DFT results

When Pd replacing Si (PdSi) in 4H-carborundum (P6_3mc) (4H polytype, charge -1, spin 3/2, on the hexagonal site of Si, about C3v symmetry, nucleus: Si with 4 C at 1.87 to 1.89 Å, 6.18 Å from the atom with the most spin, mean of 3 alike) is calculated with r2SCAN on HSE06 geometries (remark: the isotropic part lacks core polarization), the ²⁹Si Fermi contact term is -2.52 MHz and the anisotropic ²⁹Si hyperfine constant b (A∥ = a + 2b) is -0.22 MHz. We ran r2SCAN+rVV10 on Fe-substituted wurtzite GaN (4.17% cation-site substitution) (fully relaxed, single Ga46Fe2N48 SQS) and found that its average QTAIM atomic charge of Ga is 1.67 e, its average QTAIM atomic charge of Fe is 1.54 e and its average QTAIM atomic charge of N is -1.66 e. When the B–vacancy complex (BC–VC) in diamond (carbon) (total spin moment of 0 μB in the +1 charge state and 1 μB in the 0 charge state) is calculated with DFT-HSE06, the transition level ε(+1/0) measured from the VBM is 0.86 eV and the transition level ε(+1/0) measured down from the CBM is 4.43 eV. We ran DFT-r2SCAN on the C-H interstitial pair in ruthenium metal (P6_3/mmc) (supercell of 96 sites, d(C–H) = 5.16 Å, no host neighbors in common, CN(C–Ru) = 6, CN(H–Ru) = 6) and found that its change in total relaxation volume on association of the two defects is 0.0 Å3, its largest displacement among the host lattice atoms is 0.11 Å, its net Bader charge of carbon is -0.84 e, its shortest carbon-ruthenium distance is 1.99 Å, its net Bader charge of hydrogen is -0.20 e and its shortest hydrogen-ruthenium distance is 1.93 Å. We ran HISS on the vacancy–H complex (Va_O–H_i) in m-hafnium dioxide (O site, CN = 3 (Hf), d_avg = 2.08 Å, M = 0 μB (q = +3), 1 μB (q = +2)) (remark: one charge is never the lowest (negative U); the pair isn't bound at some charges; the host also self-traps holes; such values missed their lab check) and found that its emission FWHM at 0 K for hole capture in charge state +2 is 0.53 eV. When the Al–W complex (AlZr–WHf) in hafnium zirconate (Pc) (polar orthorhombic phase, Hf and Zr in alternate (001) planes, charge -2, spin 3/2, about C1 symmetry, nucleus: Zr with 7 O at 2.02 to 2.41 Å, 3.06 Å from the atom with the most spin) is calculated with DFT-HSE06 (remark: hardly checked against measurements for such a metal; the isotropic part lacks core polarization), the ⁹¹Zr anisotropic hyperfine coupling constant b (A∥ = a + 2b) is -0.96 MHz. When the band of the torsion of OH bonded to Mo (mixed with the bend of OH bonded to two Al; antisymmetric Al-O stretch of OH bonded to two Al; one mode per cell) at the reacting site after the step O-MoF5* + H2O → O-MoF4(OH)* + HF (earlier: MoF6 binds at O-H and loses F as HF) on hydroxylated α-Al2O3(0001), with 15.3 bridging OH per nm² (1.4 nm² cell) is calculated with DFT-PBEsol (remark: not checked against measurements; the product may have lower forms; less sure, as it couples to atoms that were held), the integrated IR absorption intensity per cell, polarised along the surface normal is 0.9 km/mol. When a single adatom of Pd at a step of type A (square microfacet) on Ir(111) is calculated with r2SCAN+rVV10, the E(step foot) − E(terrace) is -1.002 eV. We ran DFT-HSE06 on the Ti–H complex (Ti_Mo–H_i) in 2H-molybdenum(IV) sulfide (2H polytype, at the measured lattice, charge -1, Cs symmetry, local vibrational mode: the highest of 3, mainly a stretch of S-H) (remark: the structure may be metastable in r2SCAN) and found that its harmonic frequency ω is 2580 cm⁻¹. We ran HSE06 on r2SCAN geometries on a Zn atom (with a share of the trapped electrons; neighbours O at 1.97, 2.03 and 2.06 Å; nearest metal In at 2.64 Å; 1.96 Å from the defect) at an O vacancy with one H 4.2 Å away (charge -1; as H on metal; the missing O was bonded to 2 In and 2 Zn; the metals nearest to the vacant site are In at 1.6 Å, Zn at 2.0 Å, Zn at 2.5 Å, In at 3.1 Å and Zn at 3.3 Å) in amorphous In-Zn oxide (In:Zn = 1:2) (remark: such values missed their lab check; a learned potential made the glass; it may ionize in a larger cell; metals trap two of the electrons, and in HSE06 such forms are almost never as stable as charge +1) and found that its C_Q(⁶⁷Zn) is -14.7 MHz and its quadrupolar asymmetry is 0.66. When cleavage fracture on a (001) plane decorated with Pd_Mo substitutional defects in moly disilicide (I4/mmm) (C11b structure with 2.44 Pd atoms per nm² (equivalently 1 per 4 2D primitive cells), neutral cell, separation between planes 1.33 Å apart, both faces terminated by Si, relaxed fracture surface with Pd on it) is calculated with DFT-r2SCAN, the net Bader charge of palladium is -0.90 e, the shortest palladium-silicon distance is 2.373 Å and the Pd height above the topmost host atom is -1.52 Å. We ran r2SCAN+rVV10 with HSE06 band edges on Te replacing S (TeS) in stibnite antimony(III) sulfide (Pnma) (at the 4c position, 3 × Sb at ⟨d⟩ = 2.63 Å) (remark: a lower state may be missing; a further charge may be stable) and found that its maximum stable charge state is 2 e. When the gas-phase abstraction Rh(EtCp)(CO)2 + O → Rh(cyclo[C(CHCH3)CHCHCHCH])(CO)2 + OH is calculated with PW6B95-D3(BJ)//ωB97X-D3(BJ) (remark: the same calculation in ωB97M-V missed its lab check on activation energies), the enthalpy barrier at 298 K with respect to the free reactants on the triplet potential energy surface is -48.8 kJ mol⁻¹. When O_i in the interface region of Al2O3 on Ga-terminated GaAs(001) (6.2 Å into the amorphous Al2O3 from interface 1, the upper cation-terminated (001) face of GaAs against Al2O3, bonded to 1 Al + 1 O at charge 0, bonded to 3 Al at charge -2, Fermi level at the VBM of GaAs, against O2 molecules) is calculated with HISS (remark: one site in one model; the defect moves or rebonds away from this site; not converged with the cell's size; its depth differs with its charge; not checked against measurements), the formation energy, charge state -2 is 0.09 eV. We ran r2SCAN molecular dynamics on the recoil ejection of MoS from the surface of S-modified Mo(100) (7.6 S nm⁻² added to the bare surface) (10.25 eV outward recoil normal to the surface applied to all of MoS including shared ligands, one trajectory, 9 Mo-Mo, 3 Mo-S, 4 S-Mo bonds to the surface, Mo 1.25 Å below the highest atom, A = 0.79 nm², T = 0 K) and found that its change in MoS height from 0 to 14.51 fs is 0.560 Å, its change in MoS height from 0 to 29.52 fs is 1.06 Å, its change in MoS height from 0 to 45.95 fs is 1.54 Å, its change in MoS height from 0 to 64.47 fs is 2.02 Å, its change in MoS height from 0 to 86.5 fs is 2.52 Å and its change in MoS height from 0 to 111.7 fs is 3.00 Å. When an ordered monolayer of the sulfonic acid C6H6O3S (R-SO3H → RSO3* + ½ H2, R = phenyl) on bare NiAl(110) surface (4.33 molecules per square nanometre, with 2 in the computational cell) is calculated with r2SCAN+rVV10 on rev-vdW-DF2 geometries (remark: this kind of calculation missed its lab check; such changes were mostly too negative), the work-function modification Δϕ due to the coating is -2.87 eV. When a single Mg adatom at an A step (with a square microfacet) of Zn(0001) is calculated with transition-state theory on PBEsol with r2SCAN+rVV10's prefactor (remark: the same calculation in r2SCAN+rVV10 missed its lab check on barriers; the prefactor is assumed, and may be tenfold off; only a scale, as the barrier is under 3 kT), the exchange rate per path for step descent at 25 °C is 2.2e+12 s⁻¹, the exchange rate per path for step descent at 100 °C is 2.4e+12 s⁻¹, the exchange rate per path for step descent at 250 °C is 2.6e+12 s⁻¹ and the exchange rate per path for step descent at 400 °C is 2.7e+12 s⁻¹. We ran PBE0-D3(BJ) on r2SCAN+rVV10 geometries on the reaction Si-OH + CH3OH → Si-OCH3 + H2O of one molecule with one Si-OH bond in a-SiO2 with OH:Si = 1:6 (Si36O75H6 cell) (r(Si–O) = 1.61 Å, θ(Si–O–H) = 121°, one bond selected for low ETS, attacked Si CN = 4 (O), leaving O CN = 1 (H) + 1 (Si)) (remark: the glass is a bond-switching model) and found that its calculated zone-centre energy gap of the cell prior to the molecule's arrival is 8.32 eV, its calculated Γ-point band gap of the supercell in the pre-reaction complex is 6.78 eV and its calculated product-state energy gap of the cell at the Gamma point is 7.56 eV. When interstitial O near the interface of amorphous Al2O3 on amorphous InGa3Zn2O8 (6.9 Å into the amorphous InGa3Zn2O8 from interface 2, bonded to 2 O at charge +2, bonded to 1 Ga + 2 In at charge -2, Fermi level at the VBM of amorphous InGa3Zn2O8, against O2 molecules) is calculated with DFT-r2SCAN (remark: one site in one model; includes a wider rearrangement of the stack; the defect moves or rebonds away from this site; not converged with the cell's size; its depth differs with its charge; not checked against measurements), the formation energy, charge state -1 is 1.82 eV. We ran DFT-r2SCAN on diffusion of the interstitial B along the Σ5 (310)[001] symmetric tilt grain boundary in fluorite NiSi2 (remark: not checked against measurements; a path might leave an antisite behind; some host atoms leave their sites in the lowest form) and found that its migration barrier along the easiest direction, referenced to bulk is 1.74 eV and its migration barrier in the easiest direction minus the bulk's, plus the segregation energy is -1.63 eV. We ran DD-PBE0 on HSE06 geometries on Cu on Ge's site in rutile GeO2 (P42/mnm) (charge -2, spin 1/2, about C2h symmetry, nucleus: O with 2 Ge at 1.82 to 1.83 Å and 1 Cu at 1.95 Å, 1.95 Å from the atom with the most spin, mean of 2 alike) and found that its isotropic hyperfine parameter a for ¹⁷O is -54.9 MHz, its ¹⁷O dipolar hyperfine coupling T (A∥ = a_iso + 2T) is -10.6 MHz, its CQ(¹⁷O) is 7.39 MHz and its Voronoi spin population of the atom is 0.057 electrons. We ran DD-r2SCAN + one-dimensional multiphonon theory with HSE06 coupling on the Al–vacancy complex (AlGa–VN) in wurtzite gallium(III) nitride (P6_3mc) (total spin moment of 1 μB in the +2 charge state and 0 μB in the +1 charge state) (remark: one charge is never the lowest (negative U); the pair isn't bound at some charges; such values missed their lab check badly, and real capture can be far faster) and found that its hole capture cross-section σp at room temperature via direct multiphonon emission, defect charge q = +1 before capture is 4e-19 cm². We ran r2SCAN+rVV10 on zinc blende GaN with Sr on 25% of the cation sites and Ti on 25% of the cation sites (stress-free, one quasi-random Ga24Sr12Ti12N48 cell) and found that its effective CN of Ga is 3.8, its mean bond distance of Ga to its bonded neighbours is 1.966 Å, its effective CN of Ti is 3.8, its mean bond distance of Ti to its bonded neighbours is 1.929 Å, its effective CN of Sr is 4.0 and its mean bond distance of Sr to its bonded neighbours is 2.429 Å. When an O atom (bonded to 3 In and 1 Ga at 1.90 to 2.36 Å) in amorphous In-Ga mixed oxide with a molar In-to-Ga ratio of 2:1 (defect-free quenched configuration #3) is calculated with LAK on r2SCAN geometries (remark: such values missed their lab check; a learned potential made the glass), the NQCC C_Q for ¹⁷O is -1.46 MHz.